We ran PBEsol ΔSCF on r2SCAN+rVV10 geometries on a surface Al atom (bonded to 9 Al, and to F of the adsorbate; 0.2 Å above the adsorbate-free surface's top heavy atom; one of 2 alike) beside the adsorbed product of the step WF5* → WF4* + F* (earlier: WF6 dissociates at its bond to F) on clean (111) surface of aluminum (adsorption density 0.91 nm⁻²) (remark: its lab check passed, but had no case like this; not fully relaxed in its magnetic state; may be in another magnetic state; the product may have lower forms) and found that its binding energy of the Al 2p3/2 photoemission line (zero at the Fermi level, calibrated using one measured line) is 73.27 eV and its Al 2p3/2 BE shift from the substrate signal is 0.63 eV. We ran HSE06 ΔSCF on r2SCAN+rVV10 geometries on an Al atom (in C4H10AlO; bonded to O and C, and to 3 O of the surface) of the adsorbed product of the step O-H* + AlMe2(OiPr) → O-AlMe(OiPr)* + CH4 on hydroxylated α-Al2O3(0001), with 15.3 bridging OH per nm² (coverage 0.73 per nm²) (remark: its lab check passed, but had no case like this; its calibration, in a metal, may not carry over; the product may have lower forms) and found that its binding energy Eb of the aluminum 2p3/2 level with respect to the vacuum level of the surface without adsorbates (calibrated to one measured line) is 77.47 eV.